Calculated properties

Crystal; Space group; Theory; Result
Lu4GeAsSe2; P2/m; vdW-DF-C09; DOS near E_F (about ±0.2 eV) 0.210 states/eV per atom
AsS2; P-3m1; OFR2; DOS near E_F (about ±0.2 eV) 0.474 states/eV per atom
Rh-Co-Ag-Pt compound RhCo3Ag3Pt; P-4m2; r2SCAN; "DOS near E_F (about ±0.2 eV) 1.001 states/eV per atom; spin polarization around the Fermi energy -76.20 %; max. atomic spin moment m_s 2.247 μB"
Ti4AsSb2Bi; P2/m; r2SCAN; DOS near E_F (about ±0.2 eV) 0.654 states/eV per atom